Simulation summary

Formula & Space group & Case & Functional & Remark & Result \\
\hline
Zr$_2$Ga$_3$ & Fdd2 & structure optimized with r2SCAN, axes chosen so that b > a > c & r2SCAN+SOC & - & G/A (ballistic) across (111) 0.434 ×10¹⁵ S/m² \\
sublimation 1/2 Cu2(C15H28N3)2(s) → CuC15H28N3(g) (C15H28N3 has SMILES CN(C)C(=NC1CCCCC1)[N-]C1CCCCC1) & - & molecular crystal, space group P$\bar{1}$, Z = 2 in the primitive cell & PBE0-D4//rev-vdW-DF2 & the same calculation in rev-vdW-DF2 missed its lab check on differences between like compounds & static sublimation energy without vibrational contributions 304.1 kJ mol⁻¹; ΔH$_{subl}$ at 298 K (est., static energy less 2RT) 299.2 kJ mol⁻¹ \\
the gas-phase reaction Ni(MeCp)2 + HF → Ni(MeCp)F + MeCpH & - & - & ωB97M(2)//PBE0-D3(BJ) & not checked against measurements; far from the other functionals; the barrier from the reactants' complex may be much higher & enthalpy of activation at 298 K (one step, relative to separated reactants) 93.9 kJ mol⁻¹ \\
zinc-blende InP & F-43m & Al on In's site, with the pure elements as reservoirs & rev-vdW-DF2 with HSE06 band edges & not checked against measurements & defect formation enthalpy with the Fermi energy at midgap -0.92 eV; thermodynamically stable charge state at E$_F$ = E$_{VBM}$ + E$_g$/2 0.00 e \\
Ta(NH)Br$_3$ adsorbed on the N termination of epsilon-TaN(10$\bar{1}$1) & - & - & rev-vdW-DF2 & some starts fell apart, so it may be short-lived & minimum adsorbate–surface Ta–N distance 2.02 Å; minimum Ta-Ta bond length between adsorbate and surface 2.76 Å; minimum adsorbate–surface Br–Ta distance 2.80 Å; minimum adsorbate–surface N–Ta distance 2.15 Å; largest Ta-Br bond length inside the adsorbate 2.78 Å; Ta–N bond length in the adsorbate 2.09 Å \\
reaction MoO2(acac)* → MoO(acac)* + O* on Mo(110) & - & acac: acetylacetonate & RPBE//rev-vdW-DF2 & this method puts whole depositions too far uphill & reaction energy with each species adsorbed separately -1.32 eV \\
the aqueous cleavage of the Si-Si bond of SiH2(OH)-SiH2PH2 (a cluster model of phosphorus-doped silicon) by F⁻ & - & 3 further explicit waters, etchant at 1 mol/L, associative path & ωB97M-V/SMD//B3LYP-D4 & this method missed its lab check & ΔE‡_elec(gas) contribution to ΔG‡ (25 °C) -113.5 kJ mol⁻¹; implicit solvation term in ΔG‡ (25 °C) 93.7 kJ mol⁻¹; ΔZPE‡ at 25 °C 10.7 kJ mol⁻¹; finite-temperature enthalpy correction to the Gibbs free energy barrier (without ZPVE) at 25 °C -3.5 kJ mol⁻¹; −TΔ‡S (25 °C) 62.1 kJ mol⁻¹ \\
Cu(Cl) Σ11 (332)/[1$\bar{1}$0] symmetric tilt grain boundary, fcc Cu host with Cl at the boundary & - & lowest-energy site, one solute atom per 1.20 nm² & r²SCAN & - & distance between the chlorine solute and its closest copper neighbor 2.49 Å; Bader charge of the chlorine solute -0.60 e; volume of the Voronoi polyhedron around the Cl solute 14.6 Å³ \\
Lu-substituted wurtzite GaN (8.33% cation-site substitution) & - & (0001) film, equibiaxial strain +1%, one SQS realization (Ga$_{44}$Lu$_4$N$_{48}$), single polarization domain & r2SCAN+rVV10 & not checked against measurements & second-order elastic constant C11 316 GPa; second-order elastic constant C12 124 GPa; second-order elastic constant C13 105 GPa; second-order elastic constant C33 323 GPa; second-order elastic constant C44 91 GPa \\
amorphous Al$_2$O$_3$ with 7.2 OH/nm² & - & 1,2,4-triazole adsorbed, 1.11 nm² slab cell, gas phase at 10 Pa & transition-state theory on HSE06-D3(BJ)//r2SCAN+rVV10 & not checked against measurements; includes a surface proton's move; one patch of a glass that a learned potential made; the slab has a lower form & log10 of the equilibrium fractional coverage of the molecular (non-dissociated) precursor state at 250 °C, ignoring its reactions -0.1 \\
β-Si3N4 & P63/m & interstitial Ir, net spin 1 μB at charge 0 and 0 μB at charge -1 & r2SCAN + one-dimensional multiphonon theory with HSE06 coupling & the carrier changes its orbital on the way; from an extrapolated curve; other routes probably dominate; such values missed their lab check badly, and real capture can be far faster & hole capture cross-section σ$_p$ at 300 K via direct multiphonon emission, defect charge q = -1 before capture 6.2e-17 cm² \\
amorphous Ga-Zn oxide (Ga:Zn = 1:1) & - & Zn atom (neighbours O at 1.92, 1.96, 2.00 and 2.16 Å; nearest metal Ga at 2.84 Å), defect-free, quenched sample 1 & r2SCAN ΔSCF & not checked against measurements; a learned potential made the glass & Zn 2p chemical shift in binding energy, referenced to the average of all Zn sites in the defect-free film 0.32 eV \\